Formula & Space group & Case & Method & Remark & Average high-frequency dielectric constant & Polarization-averaged long-wavelength refractive index \\
\hline
Cs2Pb2Se4Sr & C2/m & (001) plane strained biaxially by -1% & PBEsol & doubtful & 6.372 & 2.524 \\